crystal, space group, system, method, result
WMo3N4, P-3m1, -, LDA, average DOS within approximately ±0.4 eV of the Fermi level 0.384 states/eV per atom; ΔE relative to the P6̄m2 configuration -38.56 meV per atom
tetragonal Cs₂SnPbCl₆, P4/mmm, -1% biaxial strain in the (001) plane, PET-MAD-S 1.6+D3(BJ) (machine-learned potential), strain energy Es 1.393 meV per atom; ⟨σ∥⟩ (tension positive) -0.660 GPa
trigonal Hf₂TiN₃, P3̄m1, "-4.5% biaxial strain in the (0001) plane, other dimensions held", PBEsol, average DOS within approximately ±0.2 eV of the Fermi level 0.295 states/eV per atom; strain energy Es 99.35 meV per atom; ⟨σ∥⟩ (tension positive) -36.06 GPa
gold, -, at 6 GPa, revPBE, average DOS within approximately ±0.2 eV of the Fermi level 0.275 states/eV per atom; mean carrier speed at the Fermi energy 13.67 10⁵ m/s